Compound, Symmetry, Functional, Result
InCu4Sc5, No. 123, DFT-r2SCAN, unscreened free-electron (Drude) plasma energy 4.64 eV; minimum unscreened ħω_p over polarizations 4.10 eV; ħω of the lowest plasmon 12.93 eV; plasmonic figure of merit −ε′/ε″ at 633 nm 0.04; solar absorptivity of the opaque material 45 %; luminous transmittance of a 10 nm thick film 41 %
LiFe6Ge5, R-3m, DFT-r2SCAN, unscreened free-electron (Drude) plasma energy 2.22 eV; minimum unscreened ħω_p over polarizations 1.76 eV; ħω of the lowest plasmon 18.31 eV; solar absorptivity of the opaque material 45 %; luminous transmittance of a 10 nm thick film 22 %; width of the hyperbolic region 0.00 eV
NiVZr2, No. 123, DFT-r2SCAN, unscreened free-electron (Drude) plasma energy 3.09 eV; minimum unscreened ħω_p over polarizations 2.81 eV; ħω of the lowest plasmon 11.13 eV; plasmonic figure of merit −ε′/ε″ at 633 nm 0.08; solar absorptivity of the opaque material 42 %; luminous transmittance of a 10 nm thick film 24 %
Ga2Pt2Y, No. 129, DFT-r2SCAN, unscreened free-electron (Drude) plasma energy 4.30 eV; minimum unscreened ħω_p over polarizations 2.71 eV; ħω of the lowest plasmon 14.19 eV; plasmonic figure of merit −ε′/ε″ at 633 nm 0.46; solar absorptivity of the opaque material 38 %; luminous transmittance of a 10 nm thick film 36 %
ZrPt2Si, No. 63, DFT-r2SCAN, unscreened free-electron (Drude) plasma energy 3.57 eV; minimum unscreened ħω_p over polarizations 2.54 eV; ħω of the lowest plasmon 19.64 eV; solar absorptivity of the opaque material 50 %; luminous transmittance of a 10 nm thick film 17 %; width of the hyperbolic region 0.00 eV
AgAuTe2, P4/mmm, DFT-r2SCAN, unscreened free-electron (Drude) plasma energy 7.56 eV; minimum unscreened ħω_p over polarizations 7.50 eV; ħω of the lowest plasmon 6.99 eV; plasmonic figure of merit −ε′/ε″ at 633 nm 0.89; solar absorptivity of the opaque material 27 %; luminous transmittance of a 10 nm thick film 43 %
Pt5Ni4, No. 139, DFT-r2SCAN, unscreened free-electron (Drude) plasma energy 5.47 eV; minimum unscreened ħω_p over polarizations 5.28 eV; plasmonic figure of merit −ε′/ε″ at 633 nm 0.84; solar absorptivity of the opaque material 26 %; luminous transmittance of a 10 nm thick film 20 %; width of the hyperbolic region 0.00 eV
Y2MgPd3, P-3m1, DFT-r2SCAN, unscreened free-electron (Drude) plasma energy 4.64 eV; ħω of the lowest plasmon 11.36 eV; plasmonic figure of merit −ε′/ε″ at 633 nm 1.7; solar absorptivity of the opaque material 31 %; luminous transmittance of a 10 nm thick film 56 %; width of the hyperbolic region 0.00 eV